First-principles data

An N atom (bonded to 2 C and Zr, and to Si of the surface; one of 2 alike) of intact adsorbed Zr(NEtMe)4 on bare Si(100), with buckled dimers (p(2×2)) (coverage 0.42 per nm²) was studied in PBEsol ΔSCF on r2SCAN+rVV10 geometries (remark: not checked against measurements; partly dissociated, with a bond stretched by over 18%), where its core-level N 1s binding-energy shift (relative to N bonded to 2 C and Zr in gaseous Zr(NEtMe)4) equals 1.35 eV.

Within CCSD(T) with measured sublimation enthalpies and rev-vdW-DF2's formation energy of the solid, the reaction Ni(dmap)2(g) + 3 SiH2Cl2(g) → NiSi(s) + Hdmap(g) + CH3N(CH3)CH2C(CH3)O(g) + 2 SiHCl3(g) + 2 H2(g) (Hdmap: 1-dimethylamino-2-propanol, dmap: 1-dimethylamino-2-propoxide) is found to have a reaction enthalpy at 298 K of -0.69 eV.

W on Hf's site near the interface of amorphous HfO2 on amorphous SiO2 (0.3 Å into the amorphous HfO2 from interface 2, at a site bonded to 7 O) was studied in hybrid DFT (HSE06) (remark: one site in one model; the glass itself may hold the carrier; includes a wider rearrangement of the stack; not converged with the cell's size; this method missed its lab check), where its vertical level above valence band of amorphous HfO2 (charge -3 to -4) equals 6.23 eV, its relaxation energy after the vertical transition (charge -3 to -4) equals 0.72 eV, its vertical level above valence band of amorphous HfO2 (charge -4 to -3) equals 4.48 eV, its relaxation energy after the vertical transition (charge -4 to -3) equals 1.02 eV and its mass-weighted displacement ΔQ between the charge states (-3/-4) equals 2.4 amu^½ Å.

Within hybrid DFT (HSE06), the nitrogen vacancy with an added hydrogen atom near the interface of Si3N4 deposited on the polar faces of Al0.25Ga0.75N (1.2 Å into amorphous Si3N4 from interface 1 (metal-polar Al0.25Ga0.75N(0001)/Si3N4)) (remark: one site in one model; the passivant doesn't stay bonded at the defect; its depth differs with its charge; this method missed its lab check) is found to have an isotropic Si-29 hyperfine coupling of the atom with the most spin (charge state +3) of -183.4 MHz.

Within DFT (r2SCAN), zinc oxide (P63mc) (wurtzite, uniaxial strain perpendicular to the (11-20) plane, in-plane lattice parameters fixed) is found to have a true tensile stress (at 18% tensile strain) of 26.3 GPa.

Within DFT (r2SCAN), a Zn atom (bonded to 5 O; 3.94 Å from the defect) at an O vacancy with one H 4.4 Å away (charge -1; as H on metal; the missing O was bonded to 2 In and 2 Zn; the metals nearest to the vacant site are In at 1.8 Å, In at 2.0 Å, Zn at 2.2 Å, Zn at 3.2 Å and In at 3.5 Å) in amorphous In-Zn-O with In:Zn = 2:1 (remark: not checked against measurements; a learned potential made the glass; the structure isn't a minimum in HSE06; it may ionize in a larger cell; metals trap two of the electrons, and in HSE06 such forms are almost never as stable as charge +1; without the cell's charged background, about 0.2 eV higher per unit of positive charge; with the core hole its sign may differ) is found to have an initial-state Zn 1s binding-energy shift (relative to its element's mean in the defect-free film) of 0.24 eV and an initial-state Zn 1s binding-energy shift (relative to the same atom without the defect) of 0.03 eV.

An S atom (in CH3O3S; bonded to 3 O and C) of the adsorbed product of the step OH* + MeSO3H → O3SMe* + H2O on bixbyite (Ia-3) Y2O3 with a hydroxylated (111) face carrying bridging OH at an areal density of 3.1 nm⁻² (at a coverage of 0.52/nm²) was studied in r2SCAN+rVV10 (remark: the product may have lower forms), where its shortest bond length S-O equals 1.46 Å, its longest bond length S-O equals 1.47 Å, its bond length S-C equals 1.76 Å and its height above the adsorbate-free surface's top heavy atom equals 1.3 Å.

An O atom (bonded to 2 In and 1 Ga at 1.90 to 2.15 Å) in amorphous multicomponent oxide with In, Ga and Zn cations in a mole ratio of 3:2:1 (pristine, quenched model 3) was studied in DFT (r2SCAN) (remark: such values missed their lab check; a learned potential made the glass), where its quadrupole coupling C_Q of ¹⁷O equals 3.64 MHz and its field-gradient asymmetry η equals 0.37.

Within r2SCAN ΔSCF on r2SCAN+rVV10 geometries, an F atom (bonded to C, and to Si of the surface) of intact adsorbed CHF3 on bare β-Si3N4 (0001) surface (at a coverage of 0.67/nm²) (remark: not checked against measurements; the surface is metastable, as it has a lower form; at best metastable, as a reacted form is lower; less sure, as electrons probably drifted into a level that the hole pulls down) is found to have a core-level F 1s binding-energy shift (relative to F bonded to C in gaseous CHF3) of -0.57 eV and a final-state (screening) part of the F 1s shift (relative to F bonded to C in gaseous CHF3) of -2.54 eV.

Within RPBE//rev-vdW-DF2, the reaction Co(tmeda)Cl2* → Co(tmeda)Cl* + Cl* on Si-terminated CoSi2(111) precovered with 2.7 N(CH3)2 per nm² (1.49 nm² cell, tmeda: tetramethylethylenediamine) (remark: only an estimate, as no saddle converged) is found to have an energy of the transition state relative to the gas-phase reactant of 1.09 eV.

A platinum substitutional on titanium (PtTi) in tetragonal strontium titanate (I4/mcm) (charge -1, spin 1/2, about C1 symmetry, nucleus: O with 1 Ti at 1.88 Å, 1 Pt at 2.01 Å and 3 Sr at 2.63 to 2.90 Å, 2.01 Å from the atom with the most spin, mean of 2 alike) was studied in r2SCAN on HSE06 geometries (remark: some of the distortion may be the host's own; in a test radical the isotropic part was over 25% off the all-electron value), where its isotropic ¹⁷O hyperfine coupling a equals -14.2 MHz and its axial ¹⁷O hyperfine coupling b (A∥ = a + 2b) equals -2.07 MHz.

Within HISS, a Ga vacancy near the interface between HfO2 and GaAs(110) (interface 2, lower (110) surface of GaAs adjoining HfO2: site 1.1 Å within GaAs, bonded to 3 As + 1 O) (remark: one site in one model; a metastable level in HSE06; includes a wider rearrangement of the stack; not converged with the cell's size; the same calculation in HSE06 missed its lab check) is found to have a transition level above valence band of GaAs (-2/-3) of 0.50 eV.

Within r2SCAN+rVV10, the band of the rock of CH3 bonded to Si (mixed with the antisymmetric Si-C stretch of CH3 bonded to Si; the 2nd highest in wavenumber of 3 such; 2 modes per cell) at the reacting site after the step SiMe3Cl → SiMe3* + Cl* on pristine m-HfO2(-111) surface (slab model with a cell area of 1.3 nm²) (remark: such values missed their lab check in r2SCAN+rVV10; the product may have lower forms) is found to have a harmonic wavenumber (intensity-weighted mean) of 753 cm-1 and a harmonic wavenumber with D in place of H of 620 cm-1.

The band of the C-H stretch of CH3 bonded to N (the 3rd highest in wavenumber of 3 such; one mode per cell) at the reacting site after the step Hf(NMe2)4 → Hf(NMe2)3* + NMe2* on clean p(2×2)-reconstructed Ge(100) surface with asymmetric dimers (slab model with a cell area of 1.3 nm²) was studied in rev-vdW-DF2 (remark: the product may have lower forms), where its mean length of the stretching bonds equals 1.116 Å.

Within RPBE, Pt at the coincidence interface of Cu(111) with Ti-terminated TiN(111) (one solute atom per 0.66 nm², matched at 4:3 surface cells, rotated by 30°, TiN strained by -2.4% and -2.4%) (remark: the same calculation in r2SCAN missed its lab check; an idealized interface, with no sites tried inside the TiN; the conductor would break within itself first) is found to have a Rice-Wang change in the work of separation per solute atom (negative if embrittling) (solute on the Cu fracture surface) of 0.38 eV.

Within PBEsol (partly with r2SCAN force constants) + T-matrix and Boltzmann transport, a lead substitutional on gallium (PbGa) in wurtzite gallium nitride (P63mc) (q = -1, without phonon-carrier scattering, orientational average) (remark: the same calculation in r2SCAN missed its lab check on dopants that give free carriers; the defect's scattering is probably a little low; rough, as it's largely extrapolated to long waves) is found to have a lattice thermal conductivity at 300 K (1e21 defects/cm³) of 21.0 W/(m K).